Compound, Theory, Remark, Nearest-neighbour Sc–S distance in charge state -1 [Å], Bader charge on Sc (q = -1) [e], "Spin magnetic moment per supercell, charge state -2 [μB]", Nearest-neighbour Sc–S distance in charge state -2 [Å], Bader charge on Sc (q = -2) [e]
Sc on W's site in free-standing monolayer 2H-WS2, HSE06, "such sites, shapes and spins missed their lab check", 2.50, 1.71, 1, 2.50, 1.70